DFT results

Formula, Symmetry, Functional, Result
Zr₃Fe₂Ir, No. 123, r²SCAN, "color coordinate L* 77; a* 1; CIE b* 3; CIE 1976 a,b chroma 3"
BaCeCu₂Cl₈, No. 147, r²SCAN+rVV10 shifted to the HSE06 gap, "calculated blueshift of the absorption onset from the bandgap 0.10 eV; E_onset (direct absorption, α = 10/μm) 1.68 eV; α at 589 nm (direct transitions only) 42 per μm; ideal solar cell efficiency for a 0.5 μm thick absorber with direct absorption only 24.5 %"